[DFT (LDA)] TiSi3O8 (P3m1, No. 156): m_h* (harmonic average over directions) = 1.438 m_e
[DFT-PBE] Ba2AgInO4 (P4/mmm, No. 123) (remark: doubtful): m_h* (harmonic average over directions) = 0.651 m_e, shear modulus (VRH average) = 17.29 GPa, E_VRH = 48.28 GPa, Voigt-Reuss-Hill Poisson ratio ν_VRH = 0.396
[DFT (LDA)] YScInN3 (P3m1, No. 156) (remark: doubtful): m_h* (harmonic average over directions) = 0.410 m_e
[DFT-PBEsol] ilmenite-type magnesium metasilicate (remark: doubtful): m_h* (harmonic average over directions) = 2.369 m_e
[DFT-PBEsol] CdZn4S5 (R3m, No. 160), +0.75% uniaxial deformation along [0001]: m_h* (harmonic average over directions) = 0.503 m_e, E_strain = 0.344 meV per atom, uniaxial stress σ (positive in tension) = 0.858 GPa
[PBE+U] c-hafnium dioxide: m_h* (harmonic average over directions) = 0.716 m_e
[GFN1-xTB (tight binding)] 21R-carborundum, biaxial ε_∥ = -0.8%, (0001) plane: m_h* (harmonic average over directions) = 1.062 m_e; vs observed: unstrained SiC (phase not stated): hole mass 1 m_e (mean value)
[DFT (r2SCAN)] Pb5HgS6 (P-6m2): m_h* (harmonic average over directions) = 0.272 m_e
[DFT-PBEsol] NaOH (caustic soda) (R3m, No. 160) (remark: doubtful): m_h* (harmonic average over directions) = 1.363 m_e
[TPSS] ScAlN2 (R-3m, No. 166): m_h* (harmonic average over directions) = 0.472 m_e
[DFT-PBE] GeSi2N4 (P21/m, No. 11), +3% [010]/[100] shear strain: m_h* (harmonic average over directions) = 1.148 m_e, E_strain = 2.587 meV per atom, shear stress = 2.447 GPa
[DFT-PBE] KLaSn2O6 (Amm2, No. 38), (010) in-plane biaxial strain of +2%, no out-of-plane cell relaxation: m_h* (harmonic average over directions) = 1.732 m_e, half-trace of the in-plane stress tensor (compression negative) = 5.401 GPa
[DFT-PBEsol] KBaI2Br (P4/mmm, No. 123) (remark: doubtful): m_h* (harmonic average over directions) = 1.521 m_e
[LAK] Ba3SnTi2O9 (P4/mmm, No. 123): m_h* (harmonic average over directions) = 1.248 m_e
[PBE+D3(BJ)] W4Se5Te3 (P3m1, No. 156), -1.5% uniaxial deformation along [1-100] (remark: doubtful): m_h* (harmonic average over directions) = 1.069 m_e
[revPBE] La2FeBiO6 (R-3, No. 148) (remark: not the ground state; doubtful: the gap is so narrow that the bands may be inverted): m_h* (harmonic average over directions) = 0.915 m_e